Calculated properties

spinel CdIn$_{2}$O$_{4}$, in the ZnIn$_{2}$O$_{4}$ lattice by HSE06@PBE → computed electronic band gap 2.68 eV
In$_{2}$AlN$_{3}$ (indium aluminum nitride) (P$\bar{3}$m1), -1.2% [11$\bar{2}$0] uniaxial strain by HSE06@PBE → computed electronic band gap 1.87 eV